Task: estimate the hybrid DFT (HSE06) result for indium incorporated on the gallium sublattice (site 2 of 3) in calcium zinc gallium silicide Ca2Zn3Ga4Si (C222, No. 21) (sublattice concentration 1/12).
Answer: D(E) averaged from about 0.4 eV below to about 0.4 eV above EF 0.204 states/eV per atom

Task: estimate the r²SCAN+SOC result for Ba substituting for La in LaPt2B (P3212) (1 in 9).
Answer: D(E) averaged from about 0.4 eV below to about 0.4 eV above EF 0.283 states/eV per atom

Task: estimate the hybrid DFT (HSE06) result for Au substituting for Ta (6-fold site) in Ta4AlC3 (P63/mmc) (12.5% Au).
Answer: D(E) averaged from about 0.4 eV below to about 0.4 eV above EF 0.258 states/eV per atom

Task: estimate the DFT (r2SCAN) result for Ta6Mo5Co (Immm).
Answer: D(E) averaged from about 0.4 eV below to about 0.4 eV above EF 0.580 states/eV per atom

Q: What does DFT (r2SCAN) give for Ta substituting for Sc in ScNi2In (Fm-3m) (1 in 8)?
A: The D(E) averaged from about 0.4 eV below to about 0.4 eV above EF is 0.645 states/eV per atom.

Q: What does v2-sregTM give for gold incorporated on the cobalt sublattice in Ta2Co intermetallic (I4/mcm, No. 140) (sublattice concentration 1/8)?
A: The D(E) averaged from about 0.4 eV below to about 0.4 eV above EF is 0.889 states/eV per atom.

Task: estimate the DFT (PBEsol) result for neutral indium on the titanium site in hafnium titanium indium carbide Hf2Ti4In2C (I4/mmm, No. 139) (calculated in a cell of 36 atoms).
Answer: D(E) averaged from about 0.4 eV below to about 0.4 eV above EF 0.963 states/eV per atom

Task: estimate the r²SCAN+SOC result for P substituting for C (next to 3 Hf and 3 Ti) in HfWTi2C4 (R-3m) (1 in 16) (remark: doubtful: the cells may differ in a second way, such as a distortion that only some of them made, so their differences needn't come from the stated change).
Answer: D(E) averaged from about 0.4 eV below to about 0.4 eV above EF 0.212 states/eV per atom